{"formula": "W2N", "sg": "I4_1/amd, no. 141", "case": "free-standing wire, 0.78 nm across and running along [110],, 24 atoms per repeat, as W16N8", "xc": "PBEsol on rescaled r²SCAN geometries", "remark": "this method missed its lab check on elements' work functions; partly reconstructed from the ideal cut", "work function [eV]": 4.50}
{"formula": "β-Si3N4", "sg": "P6_3/m, no. 176", "case": "Tc incorporated on the Si sublattice (Tc_Si), net spin 1 μB at charge -2 and 0 μB at charge -3, in a metastable form at charge -2", "xc": "DD-r²SCAN", "remark": "one charge is never the lowest (negative U); such values missed their lab check", "Eem^vert (e⁻ capture, initial q = -2) [eV]": 2.16, "vertical absorption energy for exciting an electron from the defect at charge -3 to the conduction band [eV]": 3.72, "vertical transition energy for radiative hole capture, initial charge state -3 [eV]": 3.23, "vertical photoionisation energy for hole release from charge state -2 [eV]": 4.79}
{"formula": "pristine Cu(111) after an uptake of 6.1 F atoms nm⁻²", "case": "recoil ejection of CuF from the surface, kick along the outward normal to the group CuF as a whole with ligands that it shared with its neighbours, which has 9 Cu-Cu and 2 F-Cu bonds to the surface and whose Cu lies 1.44 Å below the highest atom, 0.66 nm² cell at 0 K, one trajectory after a recoil of 5.356 eV", "xc": "r²SCAN molecular dynamics", "remark": "may be off, as the trajectory didn't conserve energy well", "CuF kinetic energy perpendicular to the surface at 15.46 fs [eV]": 4.69, "CuF kinetic energy perpendicular to the surface at 31.11 fs [eV]": 3.84, "CuF kinetic energy perpendicular to the surface at 47.9 fs [eV]": 3.13, "CuF kinetic energy perpendicular to the surface at 70.34 fs [eV]": 2.31, "CuF kinetic energy perpendicular to the surface at 93.23 fs [eV]": 1.72, "CuF kinetic energy perpendicular to the surface at 119.38 fs [eV]": 1.37}
{"formula": "fluorinated m-HfO2(-111) at a coverage of 18.3 F atoms nm⁻²", "case": "F atom (bonded to C, and to Hf of the surface) of intact adsorbed hexafluorobutadiene, coverage 0.76 per nm²", "xc": "PBEsol ΔSCF on r²SCAN+rVV10 geometries", "remark": "not checked against measurements; the surface is metastable, as it has a lower form", "F 1s core-electron binding energy shift (ΔCEBE) from F attached to C by a bond of 1.35 Å in gaseous C4F6 [eV]": -0.35}
{"formula": "hydroxylated (101) face of α-cristobalite SiO2 with 4.9 OH nm⁻² present as single silanols", "case": "band of the Si-O stretch of OH bonded to Si (mixed with the motion of the slab's own bonds; bend of OH bonded to Si; the higher in wavenumber of 2 such; 3 modes per cell) at the reacting site after the step La-O-H* + HfCl4 → La-O-HfCl3* + HCl (earlier: LaCp3 binds at O-H and loses Cp as CpH, then H2O replaces the grafted group's Cp with OH, releasing CpH (twice)), 1.6 nm² cell", "xc": "r²SCAN+rVV10", "remark": "not checked against measurements; the product may have lower forms", "surface-normal component of the infrared intensity per cell [km/mol]": 100}
{"formula": "tetragonal rutile SnO2", "case": "pair made of N incorporated on the O sublattice and N incorporated on the O sublattice (N_O–N_O), charge 0, spin 1, about C2h symmetry, nucleus: N with 3 Sn at 2.10 to 2.11 Å, part of the defect and with the most spin, mean of 2 alike", "xc": "r²SCAN on HSE06 geometries", "¹⁴N nuclear quadrupole coupling constant [MHz]": 4.25, "Voronoi spin population of the atom [electrons]": 0.919}
{"formula": "Al7BN8", "sg": "Cm, no. 8", "case": "Sr incorporated on the B sublattice (Sr_B), an ordered alloy", "xc": "HSE06", "remark": "a charge may not be stable; not checked against measurements", "E_ZPL (electron capture, initial charge 0) [eV]": 4.41, "relaxation energy for electron capture in charge state 0 [eV]": 0.79, "⟨ħω⟩ (e⁻ capture, initial q = 0) [meV]": 81, "Huang–Rhys factor S (lower bound, electron capture, q = 0)": 9.8, "classical barrier for electron capture by multiphonon emission at a center of charge 0 [eV]": 4.13, "emission maximum assuming radiative electron capture by a center of charge 0 [eV]": 3.62}
{"formula": "4H-SiC", "case": "interstitial Au atom (Au_i), 4H polytype, charge +1, no free-carrier scattering, 1e20 defects/cm³, averaged over directions", "xc": "r²SCAN + T-matrix and Boltzmann transport", "remark": "this method missed its lab check on dopants that give free carriers; the defect's scattering is probably a little low; rough, as a distortion around the defect is nearly unstable; its structure depends on the supercell's size", "phonon thermal conductivity at 200 K [W/m·K]": 116, "phonon thermal conductivity at 400 K [W/m·K]": 86.1, "phonon thermal conductivity at 600 K [W/m·K]": 68.2}
{"formula": "Ru-site Sn at the [1-10] symmetric tilt Σ3 (111) grain boundary in CsCl-type RuAl", "case": "one solute atom per 0.62 nm²", "xc": "RPBE", "remark": "not checked against measurements", "segregation energy at the most stable site, relative to a substitutional site in bulk RuAl (negative = favorable segregation) [eV]": -0.11}
{"formula": "gaseous CF3CO", "case": "name: trifluoroacetyl radical", "xc": "binary-encounter-Bethe (BEB) theory on G0W0 levels//ωB97X-D3(BJ)", "remark": "not checked against measurements", "σ_ion (total, electron impact, 100 eV) [Å²]": 7.70, "σ_ion (total, electron impact, 200 eV) [Å²]": 7.06, "σ_ion (total, electron impact, 500 eV) [Å²]": 4.66, "σ_ion (total, electron impact, 1000 eV) [Å²]": 2.97}
{"formula": "O vacancy in the interfacial region of orthorhombic HfO2(100) on amorphous SiO2", "case": "0.3 Å into the orthorhombic HfO2 from interface 2, at a site bonded to 2 Hf + 1 Si", "xc": "TASK", "remark": "one site in one model; the defect moves or rebonds away from this site; not converged with the cell's size; the same calculation in HSE06 missed its lab check", "(+2/0) charge transition level above the VBM of orthorhombic HfO2 [eV]": 3.39}
{"formula": "O abstraction from HCOOH* forming CHOH* and O* on Ir(211) functionalized with 1.6 acac per nm²", "case": "1.82 nm² cell, acac: acetylacetonate", "xc": "rev-vdW-DF2", "remark": "this method missed its lab check on clean surfaces' barriers; the layer rearranges into a lower form than its reference; the layer has a lower arrangement that the search missed; counts from the reactant's rearranged layer; the top may be too high, as its layer is in a higher form than the reactant's; the search may have missed a lower arrangement of the layer", "activation energy from the adsorbed reactant [eV]": 0.71}